First-principles data

- monoclinic Ti-Rh-Bi compound Ti4RhBi2 (space group C2/c), neutral bismuth on the rhodium site (BiRh), vs. pure elements, 28 atoms/cell: r2SCAN+SOC (remark: doubtful: it includes the strain energy of another functional's geometry) E_f 2.9 eV
- tetragonal Hf-Fe-Pd compound HfFePd6 (space group P4/mmm), neutral vacancy on the palladium sublattice (VPd) (next to 4 Hf and 8 Pd), vs. pure elements, 32 atoms/cell: DFT-r2SCAN E_f 1.9 eV
- rhombohedral scandium indium oxide (ScInO3) (space group R3), neutral vacancy on the indium sublattice (VIn) (site 2 of 2), vs. pure elements, 40 atoms/cell: MACE-MPA-0 (machine-learned potential) E_f 6.2 eV
- tetragonal potassium lanthanum titanium oxide (KLaTi2O6) (space group P4/mmm), neutral lithium interstitial (Li_{i}), vs. pure elements, 40 atoms/cell: AM05 (remark: doubtful: it includes the strain energy of another functional's geometry) E_f 0.7 eV
- orthorhombic Ga7PAs2Sb4 (space group Imm2), neutral vacancy on the antimony sublattice (VSb) (site 1 of 4), vs. pure elements, 28 atoms/cell: DFT-r2SCAN E_f 3.0 eV
- trigonal yttrium palladium gold boride (YPd3AuB) (space group P-31m), neutral vacancy on the boron sublattice (VB), vs. pure elements, 36 atoms/cell: PET-MAD-S 1.6 (machine-learned potential) E_f 0.4 eV
- monoclinic Si5Ge3Sn2 (space group Cm), neutral vacancy on the tin sublattice (VSn) (next to 4 Ge), vs. pure elements, 30 atoms/cell: PET-OMat-S (machine-learned potential) E_f 2.1 eV
- HfVBr6 (space group P-31m), neutral Li interstitial, 24-atom cell, from the pure elements: DFT-r2SCAN (remark: doubtful: it includes the strain energy of another functional's geometry) E_f -1.3 eV
- orthorhombic titanium germanide (Ti5Ge3) (space group Fmmm), neutral vacancy on the germanium sublattice (VGe) (9-fold site), Ti-rich limit, 32-atom supercell: DFT-r2SCAN E_f 1.2 eV
- tetragonal SrPd2GeP (space group I4mm), neutral phosphorus on the palladium site (PPd), vs. pure elements, 25 atoms/cell: DFT-HSE06 (remark: doubtful: it includes the strain energy of another functional's geometry) E_f 1.9 eV
- tetragonal scandium vanadium indium nitride (Sc2VInN) (space group P4/mmm), neutral vacancy on the nitrogen sublattice (v_{N}), vs. pure elements, 30 atoms/cell: DFT-PBEsol E_f 4.7 eV
- trigonal strontium calcium copper phosphide (SrCaCu2P2) (space group P-3m1), neutral vacancy on the copper sublattice (VCu), vs. pure elements, 24 atoms/cell: DFT-r2SCAN E_f 0.6 eV